First-principles data

[r²SCAN] cubic Ti6ZnSn in Pm-3: N(E) within ~0.2 eV of E_F = 1.129 states/eV per atom
[r²SCAN] monoclinic Sn in C2/m: N(E) within ~0.2 eV of E_F = 0.042 states/eV per atom
[GGA-PBEsol] IrAuIn2 in Pmmm: N(E) within ~0.2 eV of E_F = 0.413 states/eV per atom, mean Fermi speed = 6.994 10⁵ m/s, arithmetic mean of the Voigt and Reuss shear moduli = 17.11 GPa, E_Hill = 49.34 GPa, free-carrier plasma energy averaged over all directions = 6.118 eV, bare in-plane plasma frequency ω_p,ab = 5.425 eV
[r²SCAN] tetragonal TiMo7 in P4/mmm, (001) in-plane biaxial strain of -2%: N(E) within ~0.2 eV of E_F = 0.477 states/eV per atom, E_strain = 20.27 meV atom⁻¹, mean in-plane stress (negative in compression) = -10.83 GPa
[r²SCAN] tetragonal MnCuN in P4/nmm, under an applied pressure of 12 GPa: N(E) within ~0.2 eV of E_F = 0.364 states/eV per atom, spin polarization near E_F = 7.98 %, largest atomic spin magnetic moment = 3.081 μ_B
[r²SCAN] tetragonal MoMnFeAl in P4mm, +3.6% biaxial (100) strain at constant perpendicular cell length: N(E) within ~0.2 eV of E_F = 0.383 states/eV per atom, mean Fermi speed = 2.592 10⁵ m/s, E_strain = 49.50 meV atom⁻¹, mean in-plane stress (negative in compression) = 16.35 GPa
[HISS+SOC] cubic MgZr3C in Pm-3m: N(E) within ~0.2 eV of E_F = 0.372 states/eV per atom
[r²SCAN] MgLu3O in Pm-3m: N(E) within ~0.2 eV of E_F = 0.477 states/eV per atom
[r2SCAN+SOC] orthorhombic ScInZr2N4 in Cmmm: N(E) within ~0.2 eV of E_F = 0.234 states/eV per atom
[mBEEF] In in I4/mmm: N(E) within ~0.2 eV of E_F = 0.393 states/eV per atom, mean Fermi speed = 16.85 10⁵ m/s
[DFT-LDA] NiPt3Co4 in C222: N(E) within ~0.2 eV of E_F = 1.222 states/eV per atom, spin polarization near E_F = -61.82 %, largest atomic spin magnetic moment = 1.770 μ_B
[HSE] tetragonal W2RhCu in I4/mmm: N(E) within ~0.2 eV of E_F = 0.809 states/eV per atom, mean Fermi speed = 4.057 10⁵ m/s
[WC] hexagonal Hf4AsGeN2 in P-6m2: N(E) within ~0.2 eV of E_F = 0.284 states/eV per atom
[HISS+SOC] orthorhombic Mo2Al3 in Fdd2: N(E) within ~0.2 eV of E_F = 0.392 states/eV per atom
[OFR2] Sn2Si7C in R3m, +0.75% biaxial strain in the (0001) plane: N(E) within ~0.2 eV of E_F = 0.083 states/eV per atom
[HSE12s] hexagonal NbRuGe in P-6m2: N(E) within ~0.2 eV of E_F = 0.377 states/eV per atom, mean Fermi speed = 7.256 10⁵ m/s